Calculated properties

crystal, space group, case, theory, remark, result
AlIn₂Sb₃, Imm2, uniaxial strain ∥ [100]: -1%, DFT (PBEsol), -, volume 25 Å³ per atom
RhPt₈, I4/mmm, -, HSEsol, -, computed band gap 0.0 eV
TaZn2, Fd-3m, -, hybrid DFT (HSE06), -, density of states within about 0.2 eV of the Fermi level 0.330 states/eV per atom; shear modulus (Hill average) 102.6 GPa; Young's modulus (Hill average) 253.3 GPa; elastic constant C11 302.9 GPa; elastic constant C12 86.46 GPa; elastic constant C44 99.10 GPa
PtPd₃Ge₄, Pm, -, SOGGA11, doubtful: it includes the strain energy of another functional's geometry, formation energy -0.6 eV per atom